At the r2SCAN+rVV10 level, a (210)-oriented Ge4Sn surface (I41/a) shows a work function of 4.5 eV. According to r²SCAN, a (110)-oriented BCLi surface (I41md) has a work function of 2.6 eV. At the r²SCAN level, a (110)-oriented AlCu2 surface (I4/mmm) shows a work function of 4.8 eV. According to r²SCAN, a (101)-oriented AgIn2TiZr4 surface (I4/mcm) has a work function of 3.8 eV.